{"formula": "MgCdSe2", "sg": "Pmn2_1", "xc": "r²SCAN", "remark": "doubtful: it includes the strain energy of another functional's geometry", "enthalpy of formation [eV/atom]": -1.1}
{"formula": "Ba2ZrTiO6", "sg": "Fm-3m", "xc": "LDA", "remark": "doubtful: it includes the strain energy of another functional's geometry", "enthalpy of formation [eV/atom]": -3.6}